As substituting for Si at the Σ13 (510)[001] symmetric tilt grain boundary in diamond-cubic Si (defect charge 0, 1 atom per 1.51 nm² of GB plane) was studied in PBEsol (remark: not checked against measurements; a carrier is delocalized, so it depends on the cell's size), where its segregation energy from a substitutional site in bulk Si (negative if bound) (most stable site) equals -0.23 eV.